Computed values

PbTaF₇ in P2₁/m, #11 by DFT-r2SCAN → mean vibrational wavenumber of the Pb sublattice 67 1/cm, mean vibrational wavenumber of the Ta sublattice 196 1/cm, mean vibrational wavenumber of the F sublattice 310 1/cm
cryolite-type Na₃GaF₆ by DFT-r2SCAN → mean vibrational wavenumber of the Na sublattice 196 1/cm, mean vibrational wavenumber of the Ga sublattice 262 1/cm, mean vibrational wavenumber of the F sublattice 288 1/cm
Sr₃BiAs in Pmmn, #59 by r²SCAN+rVV10 → mean vibrational wavenumber of the Sr sublattice 102 1/cm, mean vibrational wavenumber of the Bi sublattice 64 1/cm, mean vibrational wavenumber of the As sublattice 128 1/cm
Ca₂MnWN₄ in Pmn2₁, #31 by DFT-r2SCAN → mean vibrational wavenumber of the Ca sublattice 225 1/cm, mean vibrational wavenumber of the Mn sublattice 184 1/cm, mean vibrational wavenumber of the W sublattice 192 1/cm, mean vibrational wavenumber of the N sublattice 502 1/cm
FeAl in P4/mmm, #123 by DFT-r2SCAN → mean vibrational wavenumber of the Fe sublattice 196 1/cm, mean vibrational wavenumber of the Al sublattice 294 1/cm
half-Heusler MnPtSb by DFT-r2SCAN → mean vibrational wavenumber of the Mn sublattice 169 1/cm, mean vibrational wavenumber of the Pt sublattice 104 1/cm, mean vibrational wavenumber of the Sb sublattice 141 1/cm
Ba2GeO4 in Pnma by DFT-r2SCAN → mean vibrational wavenumber of the Ba sublattice 96 1/cm, mean vibrational wavenumber of the Ge sublattice 287 1/cm, mean vibrational wavenumber of the O sublattice 388 1/cm
Ga4AlSb5 in R3m by r²SCAN+rVV10 → mean vibrational wavenumber of the Ga sublattice 165 1/cm, mean vibrational wavenumber of the Al sublattice 286 1/cm, mean vibrational wavenumber of the Sb sublattice 128 1/cm
ZnIn₂GeN₄ in I4̄2m, #121 by DFT-r2SCAN → mean vibrational wavenumber of the Zn sublattice 168 1/cm, mean vibrational wavenumber of the In sublattice 165 1/cm, mean vibrational wavenumber of the Ge sublattice 268 1/cm, mean vibrational wavenumber of the N sublattice 547 1/cm
CuMgRhO₄ in Imma, #74 by DFT-r2SCAN → mean vibrational wavenumber of the Cu sublattice 241 1/cm, mean vibrational wavenumber of the Mg sublattice 328 1/cm, mean vibrational wavenumber of the Rh sublattice 262 1/cm, mean vibrational wavenumber of the O sublattice 449 1/cm
CrF₂ in P2₁/c, #14 by r²SCAN+U → mean vibrational wavenumber of the Cr sublattice 236 1/cm, mean vibrational wavenumber of the F sublattice 283 1/cm
SrFe₃(PO₄)₃ in Imma, #74 by r²SCAN+U → mean vibrational wavenumber of the Sr sublattice 117 1/cm, mean vibrational wavenumber of the Fe sublattice 221 1/cm, mean vibrational wavenumber of the P sublattice 637 1/cm, mean vibrational wavenumber of the O sublattice 509 1/cm
wurtz-stannite Li₂CdSiS₄ by DFT-r2SCAN → mean vibrational wavenumber of the Li sublattice 335 1/cm, mean vibrational wavenumber of the Cd sublattice 95 1/cm, mean vibrational wavenumber of the Si sublattice 394 1/cm, mean vibrational wavenumber of the S sublattice 248 1/cm
Ba2Gd2Si4O13 in C2/c by DFT-r2SCAN → mean vibrational wavenumber of the Ba sublattice 100 1/cm, mean vibrational wavenumber of the Gd sublattice 137 1/cm, mean vibrational wavenumber of the Si sublattice 587 1/cm, mean vibrational wavenumber of the O sublattice 481 1/cm
La₂GeI₂ in P3̄m1, #164 by r²SCAN+rVV10 → mean vibrational wavenumber of the La sublattice 104 1/cm, mean vibrational wavenumber of the Ge sublattice 137 1/cm, mean vibrational wavenumber of the I sublattice 74 1/cm
CaMg₂ZnF₈ in Cmmm, #65 by DFT-r2SCAN → mean vibrational wavenumber of the Ca sublattice 254 1/cm, mean vibrational wavenumber of the Mg sublattice 330 1/cm, mean vibrational wavenumber of the Zn sublattice 186 1/cm, mean vibrational wavenumber of the F sublattice 287 1/cm
MoPO₄ in Cmcm, #63 by r²SCAN+U → mean vibrational wavenumber of the Mo sublattice 221 1/cm, mean vibrational wavenumber of the P sublattice 647 1/cm, mean vibrational wavenumber of the O sublattice 531 1/cm
Ba4OBr6 in P63mc by r²SCAN+rVV10 → mean vibrational wavenumber of the Ba sublattice 89 1/cm, mean vibrational wavenumber of the O sublattice 307 1/cm, mean vibrational wavenumber of the Br sublattice 89 1/cm
AgIn₃P₂Se₂ in P4̄m2, #115 by r²SCAN+rVV10 → mean vibrational wavenumber of the Ag sublattice 74 1/cm, mean vibrational wavenumber of the In sublattice 121 1/cm, mean vibrational wavenumber of the P sublattice 292 1/cm, mean vibrational wavenumber of the Se sublattice 148 1/cm
ordered Sc₃.₅In₁.₅N in Cmmm, #65 by DFT-r2SCAN → mean vibrational wavenumber of the Sc sublattice 216 1/cm, mean vibrational wavenumber of the In sublattice 113 1/cm, mean vibrational wavenumber of the N sublattice 443 1/cm
nitratine (NaNO₃) in R3̄c, #167 by DFT-r2SCAN → mean vibrational wavenumber of the Na sublattice 185 1/cm, mean vibrational wavenumber of the N sublattice 947 1/cm, mean vibrational wavenumber of the O sublattice 472 1/cm
GeTe₂ in I4̄2d, #122 by r²SCAN+rVV10 → mean vibrational wavenumber of the Ge sublattice 178 1/cm, mean vibrational wavenumber of the Te sublattice 92 1/cm
olivine-type LiCoAsO₄ by r²SCAN+U → mean vibrational wavenumber of the Li sublattice 309 1/cm, mean vibrational wavenumber of the Co sublattice 201 1/cm, mean vibrational wavenumber of the As sublattice 327 1/cm, mean vibrational wavenumber of the O sublattice 458 1/cm
LaPN2 in C2/c by DFT-r2SCAN → mean vibrational wavenumber of the La sublattice 124 1/cm, mean vibrational wavenumber of the P sublattice 362 1/cm, mean vibrational wavenumber of the N sublattice 468 1/cm
Ba2CuTeO6 in I4/mmm by DFT-r2SCAN → mean vibrational wavenumber of the Ba sublattice 112 1/cm, mean vibrational wavenumber of the Cu sublattice 184 1/cm, mean vibrational wavenumber of the Te sublattice 251 1/cm, mean vibrational wavenumber of the O sublattice 379 1/cm
YTiSbO6 in P-31c by DFT-r2SCAN → mean vibrational wavenumber of the Y sublattice 163 1/cm, mean vibrational wavenumber of the Ti sublattice 308 1/cm, mean vibrational wavenumber of the Sb sublattice 235 1/cm, mean vibrational wavenumber of the O sublattice 451 1/cm
Hf3ZrO8 in P1 by DFT-r2SCAN → mean vibrational wavenumber of the Hf sublattice 163 1/cm, mean vibrational wavenumber of the Zr sublattice 232 1/cm, mean vibrational wavenumber of the O sublattice 463 1/cm
CsCoCl₃·2H₂O in Pcca, #54 by r²SCAN+U → mean vibrational wavenumber of the Cs sublattice 51 1/cm, mean vibrational wavenumber of the Co sublattice 164 1/cm, mean vibrational wavenumber of the O sublattice 399 1/cm, mean vibrational wavenumber of the H sublattice 1664 1/cm, mean vibrational wavenumber of the Cl sublattice 150 1/cm
Na₃VOS₃ in Cmc2₁, #36 by DFT-r2SCAN → mean vibrational wavenumber of the Na sublattice 153 1/cm, mean vibrational wavenumber of the V sublattice 340 1/cm, mean vibrational wavenumber of the O sublattice 440 1/cm, mean vibrational wavenumber of the S sublattice 212 1/cm
Sm₃MnGaS₇ in P6₃, #173 by DFT-r2SCAN → mean vibrational wavenumber of the Sm sublattice 102 1/cm, mean vibrational wavenumber of the Mn sublattice 146 1/cm, mean vibrational wavenumber of the Ga sublattice 188 1/cm, mean vibrational wavenumber of the S sublattice 239 1/cm
ZrAsO4 in Cm by DFT-r2SCAN → mean vibrational wavenumber of the Zr sublattice 228 1/cm, mean vibrational wavenumber of the As sublattice 296 1/cm, mean vibrational wavenumber of the O sublattice 444 1/cm
Rb3K5H8 in R-3m by DFT-r2SCAN → mean vibrational wavenumber of the Rb sublattice 66 1/cm, mean vibrational wavenumber of the K sublattice 98 1/cm, mean vibrational wavenumber of the H sublattice 582 1/cm